{"formula": "insertion SiHCl₃(g) + GeH₂(g) → GeH₂ClSiHCl₂(g)", "xc": "ωB97X-D3(BJ)", "d(Si–Cl) of the broken bond in the product [Å]": 3.59, "Mayer bond index for the cleaved Si-Cl bond in the product": 0.04, "interatomic distance R(Si-Ge) of the newly created bond in the product [Å]": 2.36, "BO_Mayer(Si–Ge) of the new bond in the product": 0.92, "interatomic distance R(Ge-Cl) of the newly created bond in the product [Å]": 2.16, "BO_Mayer(Ge–Cl) of the new bond in the product": 1.00}
{"formula": "product complex of the gas-phase ligand exchange Ni(tmeda)Cl2 + SiH2I2 → Ni(tmeda)ClI + SiH2ClI", "case": "triplet; tmeda: tetramethylethylenediamine", "xc": "ωB97X-D3(BJ)", "Si-Cl bond distance (bond that forms during the reaction) [Å]": 2.06, "Si–Cl Mayer BO (bond made in the reaction)": 1.08}
{"formula": "product adduct in the gas-phase ligand-exchange reaction of SiHCl₃ with Ga(CH₃)₃ to give SiHCl₂CH₃ and Ga(CH₃)₂Cl", "case": "2S+1 = 1", "xc": "ωB97X-D3(BJ)", "length of the Si–Cl bond that is cleaved in the reaction [Å]": 3.46, "MBO(Si–Cl) for the bond broken during the reaction": 0.05, "length of the Ga–C bond that is cleaved in the reaction [Å]": 4.07, "MBO(Ga–C) for the bond broken during the reaction": 0.00, "Si-C bond distance (bond that forms during the reaction) [Å]": 1.84, "Si–C Mayer BO (bond made in the reaction)": 1.17}
{"formula": "reactant complex (RC) for the ligand-exchange reaction YCl₃ + SiH₃N(CH₃)₂ → Y(N(CH₃)₂)Cl₂ + SiH₃Cl in the gas phase", "case": "2S+1 = 1", "xc": "ωB97X-D3(BJ)", "Si-Cl bond distance (bond that forms during the reaction) [Å]": 3.57, "Si–Cl Mayer BO (bond made in the reaction)": 0.03}
{"formula": "IrCl(CO)₃ + SiH(CH₃)₃ → IrH(CO)₃ + SiCl(CH₃)₃ TS (ligand exchange, gas phase)", "case": "singlet PES, step 1/2", "xc": "ωB97X-D3(BJ)", "Si-Cl bond distance (bond that forms during the reaction) [Å]": 3.41, "Si–Cl Mayer BO (bond made in the reaction)": 0.00}
{"formula": "protolytic elimination of HCl from SiHCl₂OH + H₂O to form SiHCl(OH)₂ in the gas phase", "xc": "ωB97X-D3(BJ)", "R_Si–Cl (reacting bond in reactant 1) [Å]": 2.04, "Mayer's bond order for the reacting silicon-chlorine bond in the first-listed reactant": 1.18, "Hirshfeld charge q_Si in reactant 1 [e]": 0.41, "length of the hydrogen–oxygen bond that reacts in the second reactant [Å]": 0.96, "Mayer bond order of the reacting H-O bond in the second reactant": 1.00}
{"formula": "the transition state of the gas-phase ligand exchange NiCl2 + SiH2Cl2 → NiHCl + SiHCl3", "case": "triplet path, step 2 of 2", "xc": "ωB97X-D3(BJ)", "Si-Cl bond distance (bond that forms during the reaction) [Å]": 2.08, "Si–Cl Mayer BO (bond made in the reaction)": 1.04}